Computed values

| Formula | Case | Theory | Remark | Segregation energy relative to a substitutional site in bulk CuAl₂ (negative = favorable segregation) [eV] |
|---|---|---|---|---|
| Si substituting for Cu at the metastable form of the coincidence interface of Al-terminated θ-CuAl2(001) with N-terminated WC-type TaN(0001) | substituting for Cu 2.6 Å from the interface plane, one solute atom per 1.08 nm², matched at 3:15 surface cells, rotated by 15°, TaN strained by 0.1% and -3.7% | DFT (r2SCAN) | not checked against measurements; an idealized interface, with no sites tried inside the TaN; the clean interface may be only metastable; a lower structure may exist | -0.43 |